| crystal | case | method | remark | ⁷⁵As isotropic hfcc [MHz] | b(⁷⁵As) (anisotropic hf term, A∥ = a + 2b) [MHz] |
|---|---|---|---|---|---|
| ZB GaAs | tin-on-arsenic substitution (Sn_As), charge 0, spin 1/2, about C1 symmetry, nucleus: As with 4 Ga at 2.44 to 2.46 Å, 4.06 Å from the atom with the most spin | r2SCAN on HSE06 geometries | probably depends on the cell's size; sensitive to the k-mesh; the isotropic part lacks core polarization; in a test radical the isotropic part was over 25% off the all-electron value | 18.0 | 17.7 |